Simulation summary

DFT-PBE predicts that the (100) surface plane of ordered PdGe0.5Si0.5 in P21, #4 (slab thickness = 9.9 Å) (remark: doubtful: it includes the strain energy of another functional's geometry) has a surface formation energy of 0.63 J/m². PET-MAD-S 1.6 (machine-learned potential) predicts that the (110) surface plane of LiRuIn2 in Fm-3m, #225 (slab thickness = 6.8 Å) has a surface formation energy of 1.03 J/m². SevenNet-0 (machine-learned potential) predicts that the (001) surface plane of ordered Mg0.5Zn0.5O in I41/amd, #141 (slab thickness = 8.6 Å) has a surface formation energy of 0.69 J/m². DFT (r2SCAN) predicts that the (010) surface plane of InSn in Cmme, #67 (slab thickness = 4.6 Å) has a surface formation energy of 0.42 J/m². MEAM (force field) gives the (10-10) surface plane of aluminium nitride (AlN) (slab thickness = 5.4 Å) a surface formation energy of 1.60 J/m². DFT-PBE predicts that the (001) surface plane of rock-salt columbium carbide (slab thickness = 17.9 Å) has a surface formation energy of 1.39 J/m². In experiments on NbC (Fm-3m), the mean surface energy is 2.35 J/m². DFT-PBE gives the (11-20) surface plane of NiAs-type SnCu in P63/mmc, #194 (slab thickness = 8.2 Å) (remark: doubtful: it includes the strain energy of another functional's geometry) a surface formation energy of 0.77 J/m². DFT (LDA) predicts that the (100) surface plane of manganese monophosphide (MnP) in Pnma, #62 (slab thickness = 5.2 Å) (remark: doubtful) has a surface formation energy of 3.08 J/m². DFT-PBE gives the (010) surface plane of RhCo2 in Immm, #71 (slab thickness = 5.4 Å) a surface formation energy of 2.38 J/m². PET-OMAD-S+D3(BJ) (machine-learned potential) predicts that the (110) surface of chalcopyrite CuGaSe2 in I-42d (9.9 Å film) has a surface formation energy of 0.68 J/m². DFT (LDA) gives the (100) surface of ZnSiO3 in C2/m (11.8 Å film) a surface formation energy of 2.14 J/m². DFT (LDA) gives the (010) surface plane of lanthanum yttriate (LaYO3) in P21/m, #11 (slab thickness = 5.7 Å) (remark: doubtful: it includes the strain energy of another functional's geometry) a surface formation energy of 1.48 J/m². optB88-vdW predicts that the (010) surface plane of ordered Mg0.25Cd0.75O in Amm2, #38 (slab thickness = 4.3 Å) (remark: doubtful: it includes the strain energy of another functional's geometry) has a surface formation energy of 2.15 J/m². DFT-PBE gives the (010) surface plane of ordered In0.6Al0.2Ga0.2As in Cm, #8 (slab thickness = 8.4 Å) (remark: doubtful: it includes the strain energy of another functional's geometry) a surface formation energy of 0.48 J/m². DFT-PBEsol gives the (10-10) surface plane of TiCrP in P-62m, #189 (slab thickness = 22.0 Å) (remark: doubtful) a surface formation energy of 2.85 J/m². DFT (r2SCAN) predicts that the (010) surface plane of MnCoSi in Pnma, #62 (slab thickness = 7.1 Å) (remark: doubtful: it includes the strain energy of another functional's geometry) has a surface formation energy of 2.24 J/m². DFT (LDA) gives the (001) surface plane of beta-TaNO (slab thickness = 10.3 Å) (remark: doubtful: it includes the strain energy of another functional's geometry) a surface formation energy of 2.19 J/m². DFT-PBE predicts that the (001) surface plane of FeB-type titanium monoboride (slab thickness = 4.5 Å) (remark: doubtful: it includes the strain energy of another functional's geometry) has a surface formation energy of 3.05 J/m². DFT-PBEsol predicts that the (100) surface plane of beta-gallium sesquioxide in C2/m, #12 (slab thickness = 17.9 Å) has a surface formation energy of 0.59 J/m². rigid-ion Morse (force field) gives the (0001) surface plane of α-quartz germanium(IV) oxide in P3121, #152 (slab thickness = 5.6 Å) a surface formation energy of 2.29 J/m². r²SCAN+rVV10+SOC gives the (100) surface plane of Hf2CSi in Pmn21, #31 (slab thickness = 6.4 Å) (remark: doubtful: it includes the strain energy of another functional's geometry) a surface formation energy of 2.31 J/m². MACE-MPA-0 (machine-learned potential) gives the (100) surface plane of stishovite (silicon(IV) oxide) (slab thickness = 6.3 Å) a surface formation energy of 0.99 J/m². Experiment gives SiO2 (amorphous) a mean surface energy of 0.26 J/m² (296 K, total surface energy (enthalpy), heat of solution). CHGNet 0.3.0 (machine-learned potential) predicts that the (10-10) surface plane of kagome iron monogermanide (slab thickness = 14.3 Å) has a surface formation energy of 1.01 J/m². WC predicts that the (010) surface plane of ordered In0.75Ga0.25N in Cm, #8 (slab thickness = 8.6 Å) (remark: doubtful: it includes the strain energy of another functional's geometry) has a surface formation energy of 1.42 J/m².